DFT results

According to r2SCAN, an In atom (neighbours O at 2.10, 2.12, 2.14 and 2.14 Å; nearest metal In at 3.13 Å; 2.18 Å from the defect) with the most spin in its sphere at an O vacancy (charge +1; the missing O was bonded to 2 In, 1 Ga and 1 Zn; nearest metals Ga at 1.9 Å, Zn at 2.0 Å, In at 2.2 Å, In at 2.3 Å and Ga at 3.7 Å) in amorphous InGaZnO4 generated with a cooling rate of 270 K/ps (remark: a learned potential made the glass; it may ionize in a larger cell; this form is never the stable one in HSE06) has an atomic s spin population ρs in the PAW sphere of 0.047 electrons, a spin-up minus spin-down p occupancy of the atom's PAW sphere of 0.018 electrons and a d-orbital spin population in the atom's PAW sphere of 0.004 electrons.